Calculated properties

vdW-DF3-opt2 run on AlGaBAs3 (Imm2), (100) slab, 9.4 Å thick (remark: doubtful) finished: work function Φ = 4.90 eV
HSE run on CdSiN2 (Pna21), phosphorus replacing nitrogen (P_N) (site 2 of 2), 1 in every 16 substituted finished: calculated largest eigenvalue gap in the neighborhood of the Fermi level = 2.122 eV, calculated HOMO-LUMO energy gap ΔEHL = 2.122 eV
HSE run on AgNi5Te8 (I-4m2), neutral Ag-on-Te antisite (next to 4 Ni), 28-atom cell, from the pure elements (remark: doubtful: it includes the strain energy of another functional's geometry) finished: ΔEf = 1.12 eV
HSE run on Sn3Ba4O10 (I4/mmm), tantalum replacing tin (Ta_Sn) (site 2 of 2), 1 in every 6 substituted finished: calculated largest eigenvalue gap in the neighborhood of the Fermi level = 2.766 eV, calculated HOMO-LUMO energy gap ΔEHL = 0.000 eV
GGA-PBEsol run on VTaCu6Te8 (P-4m2), neutral tellurium-on-copper antisite (Te_Cu) (site 1 of 3), 32-atom host supercell finished: total magnetic moment per cell = 1 μ_B, maximum site-projected spin moment = 0.635 μ_B
r²SCAN run on FeZr6As2 (P-62m) finished: mean density of states in a window of roughly ±0.4 eV centred on EF = 0.868 states/eV per atom
DFT-LDA run on Al4InY5 (P4/mmm), (110) slab, 7.6 Å thick finished: work function Φ = 3.91 eV
HSEsol run on IrFe3Sc2 (R-3m), nickel replacing iron (Ni_Fe), 1 in every 12 substituted finished: mean density of states in a window of roughly ±0.4 eV centred on EF = 0.323 states/eV per atom, spin polarisation of the electronic states near the Fermi level = -20.14 %, total magnetic moment per cell = 26.2 μ_B, maximum site-projected spin moment = 2.995 μ_B
HSEsol run on Ga3In2AsSb4 (Cm), neutral gallium monovacancy (V_Ga) (site 3 of 3), 30-atom host supercell finished: calculated HOMO-LUMO energy gap ΔEHL = 0.000 eV, total magnetic moment per cell = 1 μ_B, maximum site-projected spin moment = 0.133 μ_B
r²SCAN run on zinc-blende SiGe (F-43m), Zn substituting for Si, 1 in 27 finished: lattice parameter a = 5.549 Å, average of the 4 shortest interatomic distances from the doping site = 2.415 Å, relative change in mean atomic volume = 0.188 %
r²SCAN run on Ga2AlBP4 (P3m1) finished: lattice parameter a = 3.691 Å, lattice constant c = 12.34 Å
PET-OMat-S (machine-learned potential) run on Ag8P (I4/mmm) finished: volume = 17.6 Å³ per atom
GGA-PBEsol run on IrGe2 (C2/m), neutral germanium monovacancy (V_Ge) (site 3 of 3), 36-atom host supercell finished: mean density of states in a window of roughly ±0.4 eV centred on EF = 0.416 states/eV per atom
HISS run on Zn2CdO3 (Cc), (010) slab, 5.0 Å thick (remark: doubtful: it includes the strain energy of another functional's geometry) finished: surface energy per unit area = 1.02 J m-2
r2SCAN+SOC run on GaRh2V (P4/mmm), neutral gallium-on-rhodium antisite (Ga_Rh), 32-atom host supercell finished: mean density of states in a window of roughly ±0.4 eV centred on EF = 0.599 states/eV per atom
SG4 run on Nb3HfCN2 (C2) finished: mean density of states in a window of roughly ±0.4 eV centred on EF = 0.410 states/eV per atom
HSE run on Au3V (P4/nmm), (100) slab, 9.3 Å thick finished: mean density of states in a window of roughly ±0.2 eV centred on EF = 0.338 states/eV per atom
PET-MAD-S 1.6 (machine-learned potential) run on TaVC2 (C2/m) finished: ΔHf = -0.66 eV per atom
r²SCAN run on Hf2ZnC, (10-10) film, about 8 Å thick (on the ordered crystal's own axes), with In for the outermost Zn finished: work function Φ = 3.99 eV
SOGGA run on Pt3Ag2 (P-3m1), (10-10) surface, 9.5 Å film finished: calculated band gap = 0.00 eV
HSE run on Hf2TiIrO8, (010) film, about 10 Å thick ({110} on the underlying tetragonal axes), with Se for the outermost O (remark: doubtful) finished: mean density of states in a window of roughly ±0.2 eV centred on EF = 0.183 states/eV per atom
r²SCAN run on Zn8SSeTe6 (Pmm2), neutral tellurium monovacancy (V_Te) (site 1 of 3), 32-atom host supercell finished: average outward movement of the atoms coordinating the defect site = -0.167 Å, maximum host-atom displacement = 1.207 Å
HSE run on Pt5Rh6Ta (Cmmm), neutral rhodium monovacancy (V_Rh) (next to 7 Pt, 4 Rh and 1 Ta), supercell size: 36 atoms, reference: pure elements (remark: doubtful: it includes the strain energy of another functional's geometry) finished: ΔEf = 1.98 eV
GGA-PBEsol run on NiRh7 (Fm-3m), copper replacing nickel (Cu_Ni), 1 in every 4 substituted finished: substitutional energy = 0.15 eV
MACE-MPA-0 (machine-learned potential) run on sodalite-type tetracalcium trialuminate, titanium replacing aluminum (Ti_Al), 1 in every 12 substituted finished: substitutional energy = 0.54 eV
DD-RSH-CAM run on Sr2NaO6At (Fm-3m) finished: calculated band gap = 4.41 eV
DFT-LDA run on Ga4N2PAs (Cm), neutral As interstitial, 32-atom cell finished: mean density of states in a window of roughly ±0.4 eV centred on EF = 0.171 states/eV per atom
HSE run on magnesium sulfide (P42/mnm), (001) slab, 10.2 Å thick finished: surface energy per unit area = 0.65 J m-2
BEEF-vdW run on rock-salt cadmium selenide finished: calculated HOMO-LUMO energy gap ΔEHL = 0.000 eV
HSEsol run on Al2Ga3P2As3 (Cm) finished: calculated largest eigenvalue gap in the neighborhood of the Fermi level = 2.009 eV, calculated HOMO-LUMO energy gap ΔEHL = 2.009 eV
GGA-PBEsol run on CsRb3Pd2H4 (Amm2) finished: aggregate compressional wave velocity VP = 2.445 km s⁻¹, speed of sound (shear waves, polycrystal) = 1.306 km s⁻¹, elastic Debye temperature θD = 151.4 K
GGA-PBEsol run on ZrHfCS (P-6m2), nitrogen replacing carbon (N_C), 1 in every 8 substituted finished: mean density of states in a window of roughly ±0.4 eV centred on EF = 0.239 states/eV per atom